crystal; space group; case; functional; remark; result
gaseous SnMe3(NEt2); -; name: (diethylamido)trimethyltin; binary-encounter-Bethe (BEB) theory on Hartree-Fock orbitals with an ωB97M-V threshold; not checked against measurements; "electron-impact ionization rate coefficient (Maxwellian electrons, kT = 2 eV) 8.6e-16 m³/s; electron-impact ionization rate coefficient (Maxwellian electrons, kT = 3 eV) 5.7e-15 m³/s; electron-impact ionization rate coefficient (Maxwellian electrons, kT = 5 eV) 3.4e-14 m³/s; electron-impact ionization rate coefficient (Maxwellian electrons, kT = 10 eV) 1.8e-13 m³/s"
amorphous InGaZnO4 quenched at 270 K/ps; -; O atom (bonded to 2 In and 1 Ga at 1.85 to 2.14 Å) (the higher in coupling of 2 such), defect-free, quenched sample 5; HSE06 on r²SCAN geometries; "such values missed their lab check; a learned potential made the glass"; quadrupole coupling C_Q of ¹⁷O 5.44 MHz
OH-covered bixbyite In2O3(111), bridging OH site density 3.4 per nm²; -; reaction O-H* + ZnCl2 → O-ZnCl* + HCl (first ligand exchange), 1.78 nm² cell; r²SCAN+rVV10; -; "zero-point correction to the activation barrier (from the adsorbed state) -0.12 eV; zero-point correction to the transition-state energy (relative to the separated reactants) -0.09 eV; zero-point correction to the adsorption energy before reaction 0.03 eV; zero-point correction to the reaction energy (from the separated reactants to the separated products) -0.11 eV"
the reaction cyclo[C(CHC)CHCHCHCH]* → cyclo[C(CHC)CCHCHCH]* + H* on Al-terminated RuAl(100); -; -; RPBE//rev-vdW-DF2; not checked against measurements; reaction energy (each species adsorbed separately) 0.41 eV
amorphous phase of In-Ga-Zn-O with 2:3:1 cation stoichiometry; -; "In atom (neighbours O at 2.07, 2.09, 2.14, 2.15 and 2.46 Å; nearest metal In at 3.27 Å; 4.1 Å from the defect) at an O vacancy holding one H (charge 0; as H on metal; the missing O was bonded to 2 Ga and 1 Zn; nearest metals Zn at 2.1 Å, In at 2.1 Å, In at 2.5 Å, Ga at 3.2 Å and Ga at 3.6 Å)"; LAK on r²SCAN geometries; "a learned potential made the glass; this form is never the stable one in HSE06"; "net s spin on the atom (in its PAW sphere) 0.003 electrons; net p spin on the atom (in its PAW sphere) -0.001 electrons; net d spin on the atom (in its PAW sphere) 0.000 electrons"
aluminum- and yttrium-doped Pca2_1 ZrO2 with the two dopants on 6.25% and 6.25% of the cation sites respectively and 3.12% of the O sites vacant for charge compensation; -; stress-free, one quasi-random Zr28Al2Y2O62 cell; LDA; "not checked against measurements; a more distorted form of the stress-free polar phase is lower"; "lattice constant a 5.213 Å; lattice constant b 5.027 Å; lattice constant c 5.037 Å"
SiH3* → SiH2* + H* step on the Si-terminated PtSi(011) slab (axes b < a < c); -; -; RPBE//rev-vdW-DF2; the saddle has no imaginary mode on a rigid slab; activation barrier from the adsorbed reactant 0.95 eV
one Mo atom on free-standing monolayer 1H-MoSe2 with a vacancy of one Mo and all its six Se neighbours; -; at its deepest site; r²SCAN+rVV10; -; "distance from the sheet's mid-plane 0.32 Å; Bader charge of Mo 0.79 e; Hirshfeld moment of Mo 0.00 μB; net spin moment 2 μB; shortest Mo-Se distance 2.56 Å; shortest Mo-Mo distance 2.64 Å"
6.25 cat.% Ce-doped tetragonal HfO2 (P42/nmc), dopants filling adjacent cation planes in turn normal to the polar-phase c axis; -; stress-free, Hf30Ce2O64 cell; PBEsol; "the same calculation in r2SCAN+rVV10 missed its lab check; functionals disagree widely"; "mean static permittivity (at fixed strain) 79.0; lowest principal static permittivity (at fixed strain) 19.5; middle principal static permittivity (at fixed strain) 103.8; highest principal static permittivity (at fixed strain) 113.8"
the gas-phase abstraction GeH4 + CH3 → GeH3 + CH4; -; -; transition-state theory with Eckart tunneling on ωB97M-V//ωB97X-D3(BJ); -; "log10 of the rate constant in cm³ molecule⁻¹ s⁻¹ (100 °C, high-pressure limit) -14.2; log10 of the rate constant in cm³ molecule⁻¹ s⁻¹ (200 °C, high-pressure limit) -13.5; log10 of the rate constant in cm³ molecule⁻¹ s⁻¹ (300 °C, high-pressure limit) -13.0; log10 of the rate constant in cm³ molecule⁻¹ s⁻¹ (400 °C, high-pressure limit) -12.6"
clean AlAs(110); -; "reaction PH3(g) → PH2* + H* (dissociative adsorption; PH2 goes to the Al atom and H to the As atom) at two bonded surface atoms (bare Al and bare As), 1.36 nm² cell"; transition-state theory on ωB97M-V//r²SCAN+rVV10; r2SCAN+rVV10 missed its lab check on barriers; "log10 of the rate of crossing the barrier in s⁻¹ (from the gas at 1 Torr, per free site, 400 °C) -2.9; log10 of the rate of crossing the barrier in s⁻¹ (from the gas at 1 Torr, per free site, 550 °C) -1.9; log10 of the rate of crossing the barrier in s⁻¹ (from the gas at 1 Torr, per free site, 700 °C) -1.1; log10 of the rate constant of crossing the barrier in s⁻¹ (from the adsorbed state, 400 °C) 0.6; log10 of the rate constant of crossing the barrier in s⁻¹ (from the adsorbed state, 550 °C) 2.8; log10 of the rate constant of crossing the barrier in s⁻¹ (from the adsorbed state, 700 °C) 4.3"
reaction CHC* → CH* + C* on Al/Sc-terminated Al3Sc(111) precovered with 13.8 N per nm²; -; 1.16 nm² cell; optB88-vdW//rev-vdW-DF2; "not checked against measurements; the surface itself rearranges; the layer rearranges into a lower form than its reference; the layer rearranges into a higher form than its reference, and a lower one may exist; an adsorbed state may be short-lived; an adsorbed atom has sunk below the surface; the layer has a lower arrangement that the search missed; the layer is metastable"; reaction energy (each species adsorbed separately) 0.34 eV
sinoite (disilicon dinitride oxide); -; N-on-O antisite defect adjacent to an O vacancy defect, charge -1, atom: N with 2 Si at 1.62 Å, part of the defect; PBEsol ΔSCF on r²SCAN geometries; such values missed their lab check; core-level N 1s binding-energy shift (relative to the perfect crystal) -3.23 eV
a single Ir adatom at a close-packed step of W(110); -; -; transition-state theory on RPBE with r²SCAN+rVV10's prefactor; the same calculation in r2SCAN+rVV10 missed its lab check on barriers; "rate per path of hopping along the step's foot (25 °C) 39 s⁻¹; rate per path of hopping along the step's foot (100 °C) 5700 s⁻¹; rate per path of hopping along the step's foot (250 °C) 1.6e+06 s⁻¹; rate per path of hopping along the step's foot (400 °C) 3.7e+07 s⁻¹"
amorphous In-Ga oxide (In:Ga = 1:1); -; "O atom (bonded to 3 In; 2.94 Å from the defect) at an O vacancy (charge 0; the missing O was bonded to 2 In and 1 Ga; nearest metals Ga at 1.7 Å, In at 1.9 Å, In at 2.0 Å, Ga at 3.7 Å and In at 3.7 Å)"; LAK on r²SCAN geometries; "such values missed their lab check; a learned potential made the glass; the structure isn't a minimum in HSE06"; quadrupole coupling C_Q of ¹⁷O 3.98 MHz
C5Y4; Pbam; r2SCAN structure, axes c < a < b; LAK; -; "ballistic conductance per area (across the (001) plane) 0.395 ×10¹⁵ S/m²; ballistic conductance per area (across the (100) plane) 0.290 ×10¹⁵ S/m²; ballistic conductance per area (across the (010) plane) 0.312 ×10¹⁵ S/m²; ballistic conductance per area (across the (110) plane) 0.312 ×10¹⁵ S/m²; ballistic conductance per area (across the (101) plane) 0.391 ×10¹⁵ S/m²; ballistic conductance per area (across the (011) plane) 0.398 ×10¹⁵ S/m²"
TiO2 in the amorphous state; -; reaction Ti-O + NH3 → Ti-NH2 + H-O of one molecule with one Ti-O bond, at one 1.78 Å bond picked for a low transition state, with the attacked Ti bonded to 5 O, and the leaving O to 2 Ti at an angle of 131° to the bond; transition-state theory on r²SCAN+rVV10; "not checked against measurements; a learned potential made the glass; other bonds change too; the search is unsure in glasses with a metal; the attacked bond doesn't fully break; no tunnelling or back reaction"; "log10 of the rate constant in s⁻¹ (once the molecule is beside the bond, 400 °C) 5.4; log10 of the rate per bond in s⁻¹ (in equilibrium with the gas at 1 bar, 400 °C) 1.0; log10 of the rate constant in s⁻¹ (once the molecule is beside the bond, 900 °C) 8.5; log10 of the rate per bond in s⁻¹ (in equilibrium with the gas at 1 bar, 900 °C) 2.6"
hydroxylated (-111) surface of monoclinic HfO2 with 2.3 terminal OH/nm² and 2.3 bridging OH/nm²; -; band of the O-H stretch of OH bonded to Hf and Zn (one mode per cell) at the reacting site after the step O-H* + ZnEt2 → O-ZnEt* + C2H6, 1.3 nm² cell; PBEsol; "not checked against measurements; the product may have lower forms"; infrared intensity (per cell, field normal to the surface) 4.9 km/mol
H2O + Cl → HCl + OH reaction with all species adsorbed on Mo(111); -; -; optB88-vdW//rev-vdW-DF2; "the same calculation in rev-vdW-DF2 missed its lab check; freeing the products takes more than this barrier; a lower minimum lies just before the saddle; only an estimate, as no saddle converged; a reactant or product has no intact minimum"; activation barrier from the separately adsorbed reactants 1.41 eV
dissociative ionization of gaseous PFBr into PF + Br⁺ + 2 e⁻ by electron impact; -; -; r²SCAN-D4//ωB97X-D3(BJ); not checked against measurements; thermochemical threshold energy at 0 K 14.79 eV
4H-silicon carbide; -; C-on-Si antisite defect adjacent to a Si vacancy defect, 4H polytype, charge -2, spin 1, on the hexagonal site of Si and the quasi-cubic site of Si, about C1 symmetry, nucleus: Si with 4 C at 1.82 to 1.91 Å, 3.78 Å from the atom with the most spin; r²SCAN on HSE06 geometries; the isotropic part lacks core polarization; "isotropic ²⁹Si hyperfine coupling a 14.0 MHz; axial ²⁹Si hyperfine coupling b (A∥ = a + 2b) 0.36 MHz"
low quartz (silica); -; Be at the Si position, net spin 1 μB at charge +1 and 0 μB at charge 0; r2SCAN; "the same atoms are lower as another defect; the spin is unsure; such energies were too low in their lab check"; "vertical emission energy if radiative (electron capture at charge +1) 5.48 eV; vertical photoionization energy (hole release from charge +1) 1.13 eV"
NiAl (nickel monoaluminide); Pm-3m; free-standing (111) nanofilm (thickness 1.07 nm), 13 atomic layers, both faces Al-terminated; PBEsol on rescaled r²SCAN geometries; -; density of states at the Fermi level 0.268 states/(eV atom)
gaseous ZrEt⁻; -; triplet, anion of: ethylzirconium; B2GP-PLYP-D3(BJ)//ωB97X-D3(BJ); "the singlet is spin-contaminated, so the true gap is probably about twice this; spin-contaminated"; electronic energy of the singlet relative to the triplet 0.25 eV